Q: What does r²SCAN give for LiIrSb (P4/nmm)?
A: The plasma frequency is 4.13 eV, the rms Fermi velocity is 5.04 ×10⁵ m/s, the resistivity times mean free path is 15.5 ×10⁻¹⁶ Ω m², the lowest plasma frequency is 3.19 eV, the highest plasma frequency is 4.53 eV and the resistivity times mean free path along best axis is 13.3 ×10⁻¹⁶ Ω m².

Q: What does r²SCAN give for Zr4C2SbP (P-6m2)?
A: The plasma frequency is 3.16 eV, the rms Fermi velocity is 3.42 ×10⁵ m/s, the resistivity times mean free path is 18.7 ×10⁻¹⁶ Ω m², the lowest plasma frequency is 1.25 eV, the highest plasma frequency is 3.76 eV and the resistivity times mean free path along best axis is 13.4 ×10⁻¹⁶ Ω m².

Q: What does r²SCAN give for Y2PtIn (P4/mmm)?
A: The plasma frequency is 4.88 eV, the rms Fermi velocity is 6.63 ×10⁵ m/s, the resistivity times mean free path is 14.1 ×10⁻¹⁶ Ω m², the lowest plasma frequency is 4.70 eV, the highest plasma frequency is 4.97 eV and the resistivity times mean free path along best axis is 13.6 ×10⁻¹⁶ Ω m².

Q: What does r²SCAN give for Sc3PdCu2Al3 (P-62m)?
A: The plasma frequency is 3.98 eV, the rms Fermi velocity is 4.58 ×10⁵ m/s, the resistivity times mean free path is 15.0 ×10⁻¹⁶ Ω m², the lowest plasma frequency is 2.99 eV, the highest plasma frequency is 5.44 eV and the resistivity times mean free path along best axis is 7.84 ×10⁻¹⁶ Ω m².

Task: estimate the r²SCAN result for ThCu2In (P63/mmc).
Answer: plasma frequency 3.43 eV, rms Fermi velocity 3.86 ×10⁵ m/s, resistivity times mean free path 18.2 ×10⁻¹⁶ Ω m², lowest plasma frequency 3.38 eV, highest plasma frequency 3.52 eV and resistivity times mean free path along best axis 15.9 ×10⁻¹⁶ Ω m²

Q: What does r²SCAN+rVV10 give for AuMo6Te6 (C2)?
A: The plasma frequency is 1.38 eV, the rms Fermi velocity is 2.30 ×10⁵ m/s, the resistivity times mean free path is 66.5 ×10⁻¹⁶ Ω m², the lowest plasma frequency is 0.96 eV, the highest plasma frequency is 1.77 eV and the resistivity times mean free path along best axis is 51.5 ×10⁻¹⁶ Ω m².

Task: estimate the r²SCAN result for Sr2Rh3Sb4 (Fmmm).
Answer: plasma frequency 2.27 eV, rms Fermi velocity 3.46 ×10⁵ m/s, resistivity times mean free path 35.8 ×10⁻¹⁶ Ω m², lowest plasma frequency 1.67 eV, highest plasma frequency 2.69 eV and resistivity times mean free path along best axis 24.5 ×10⁻¹⁶ Ω m²

Task: estimate the r²SCAN result for Pa2Os2In (P4/mbm).
Answer: plasma frequency 3.24 eV, rms Fermi velocity 3.20 ×10⁵ m/s, resistivity times mean free path 16.4 ×10⁻¹⁶ Ω m², lowest plasma frequency 2.96 eV, highest plasma frequency 3.74 eV and resistivity times mean free path along best axis 13.7 ×10⁻¹⁶ Ω m²

Q: What does r²SCAN give for Ba2CaPt (Pnna)?
A: The plasma frequency is 1.48 eV, the rms Fermi velocity is 3.06 ×10⁵ m/s, the resistivity times mean free path is 73.7 ×10⁻¹⁶ Ω m², the lowest plasma frequency is 1.31 eV, the highest plasma frequency is 1.75 eV and the resistivity times mean free path along best axis is 50.8 ×10⁻¹⁶ Ω m².

Task: estimate the r²SCAN result for NdIrIn2 (Cmcm).
Answer: plasma frequency 3.89 eV, rms Fermi velocity 4.65 ×10⁵ m/s, resistivity times mean free path 16.1 ×10⁻¹⁶ Ω m², lowest plasma frequency 3.48 eV, highest plasma frequency 4.21 eV and resistivity times mean free path along best axis 13.5 ×10⁻¹⁶ Ω m²

Q: What does r²SCAN give for Ni3Cu2Zn2 (C2/m)?
A: The plasma frequency is 5.56 eV, the rms Fermi velocity is 4.81 ×10⁵ m/s, the resistivity times mean free path is 9.07 ×10⁻¹⁶ Ω m², the lowest plasma frequency is 5.48 eV, the highest plasma frequency is 5.61 eV and the resistivity times mean free path along best axis is 8.90 ×10⁻¹⁶ Ω m².

Q: What does r²SCAN give for MgPd2Ga2 (P4/mbm)?
A: The plasma frequency is 5.17 eV, the rms Fermi velocity is 8.31 ×10⁵ m/s, the resistivity times mean free path is 16.2 ×10⁻¹⁶ Ω m², the lowest plasma frequency is 5.16 eV, the highest plasma frequency is 5.18 eV and the resistivity times mean free path along best axis is 15.6 ×10⁻¹⁶ Ω m².

Q: What does r²SCAN give for Fe6RhIr (P4/mmm)?
A: The plasma frequency is 5.23 eV, the rms Fermi velocity is 6.56 ×10⁵ m/s, the resistivity times mean free path is 13.9 ×10⁻¹⁶ Ω m², the lowest plasma frequency is 5.20 eV, the highest plasma frequency is 5.29 eV and the resistivity times mean free path along best axis is 12.9 ×10⁻¹⁶ Ω m².

Q: What does r²SCAN give for Ca2MnPt3Ge4 (P-4m2)?
A: The plasma frequency is 4.42 eV, the rms Fermi velocity is 5.84 ×10⁵ m/s, the resistivity times mean free path is 15.3 ×10⁻¹⁶ Ω m², the lowest plasma frequency is 2.47 eV, the highest plasma frequency is 5.12 eV and the resistivity times mean free path along best axis is 11.5 ×10⁻¹⁶ Ω m².

Task: estimate the r²SCAN result for La2Y3Ag3 (Immm).
Answer: plasma frequency 3.27 eV, rms Fermi velocity 3.07 ×10⁵ m/s, resistivity times mean free path 15.1 ×10⁻¹⁶ Ω m², lowest plasma frequency 2.70 eV, highest plasma frequency 3.65 eV and resistivity times mean free path along best axis 13.0 ×10⁻¹⁶ Ω m²

Task: estimate the r²SCAN result for MnPt3Ge (P-1).
Answer: plasma frequency 3.64 eV, rms Fermi velocity 5.37 ×10⁵ m/s, resistivity times mean free path 20.8 ×10⁻¹⁶ Ω m², lowest plasma frequency 2.95 eV, highest plasma frequency 4.11 eV and resistivity times mean free path along best axis 16.5 ×10⁻¹⁶ Ω m²

Q: What does r²SCAN give for YZrRh2 (P4/mmm)?
A: The plasma frequency is 5.11 eV, the rms Fermi velocity is 5.18 ×10⁵ m/s, the resistivity times mean free path is 10.4 ×10⁻¹⁶ Ω m², the lowest plasma frequency is 4.87 eV, the highest plasma frequency is 5.54 eV and the resistivity times mean free path along best axis is 9.55 ×10⁻¹⁶ Ω m².

Q: What does r²SCAN give for La2MgAu3Al4 (P-4m2)?
A: The plasma frequency is 4.60 eV, the rms Fermi velocity is 6.07 ×10⁵ m/s, the resistivity times mean free path is 14.8 ×10⁻¹⁶ Ω m², the lowest plasma frequency is 3.62 eV, the highest plasma frequency is 5.01 eV and the resistivity times mean free path along best axis is 12.7 ×10⁻¹⁶ Ω m².

Q: What does r²SCAN give for La2Rh2Sb (P4/mbm)?
A: The plasma frequency is 3.64 eV, the rms Fermi velocity is 4.30 ×10⁵ m/s, the resistivity times mean free path is 17.5 ×10⁻¹⁶ Ω m², the lowest plasma frequency is 2.88 eV, the highest plasma frequency is 3.96 eV and the resistivity times mean free path along best axis is 15.4 ×10⁻¹⁶ Ω m².

Task: estimate the r²SCAN result for ZrTiCu2 (P4/mmm).
Answer: plasma frequency 3.95 eV, rms Fermi velocity 4.29 ×10⁵ m/s, resistivity times mean free path 14.6 ×10⁻¹⁶ Ω m², lowest plasma frequency 2.99 eV, highest plasma frequency 4.35 eV and resistivity times mean free path along best axis 12.3 ×10⁻¹⁶ Ω m²

Q: What does r²SCAN+rVV10 give for BaSrNi3 (P3m1)?
A: The plasma frequency is 2.85 eV, the rms Fermi velocity is 3.44 ×10⁵ m/s, the resistivity times mean free path is 23.9 ×10⁻¹⁶ Ω m², the lowest plasma frequency is 2.18 eV, the highest plasma frequency is 3.13 eV and the resistivity times mean free path along best axis is 19.7 ×10⁻¹⁶ Ω m².

Task: estimate the r²SCAN result for YMg3Rh (P21/m).
Answer: plasma frequency 3.74 eV, rms Fermi velocity 5.27 ×10⁵ m/s, resistivity times mean free path 19.7 ×10⁻¹⁶ Ω m², lowest plasma frequency 3.46 eV, highest plasma frequency 3.98 eV and resistivity times mean free path along best axis 18.1 ×10⁻¹⁶ Ω m²

Q: What does r²SCAN give for Sr3Cu2Zn4 (P-6m2)?
A: The plasma frequency is 4.89 eV, the rms Fermi velocity is 5.97 ×10⁵ m/s, the resistivity times mean free path is 14.2 ×10⁻¹⁶ Ω m², the lowest plasma frequency is 3.39 eV, the highest plasma frequency is 5.49 eV and the resistivity times mean free path along best axis is 11.2 ×10⁻¹⁶ Ω m².

Q: What does r²SCAN+rVV10 give for La8As4PSe3 (R-3m)?
A: The plasma frequency is 3.86 eV, the rms Fermi velocity is 7.04 ×10⁵ m/s, the resistivity times mean free path is 23.7 ×10⁻¹⁶ Ω m², the lowest plasma frequency is 3.86 eV, the highest plasma frequency is 3.88 eV and the resistivity times mean free path along best axis is 23.7 ×10⁻¹⁶ Ω m².